* monoclinic C3Se2Y6 in C2/m: r²SCAN bulk elastic modulus 86 GPa